DFT results

Within HSE06, the H_i–Si_La pair in A-type La2O3 (charge +1, spin 1/2, about C1 symmetry, nucleus: La with 7 O at 2.34 to 2.80 Å, 3.85 Å from the atom with the most spin) (remark: hardly checked against measurements for such a metal; this charge is never the stable one; probably depends on the cell's size; the orbital term is left out, and may be large; the isotropic part lacks core polarization) is found to have an A_iso(¹³⁹La) of 23.9 MHz and an anisotropic HF constant b of ¹³⁹La (defined by A∥ = a + 2b) of -0.37 MHz.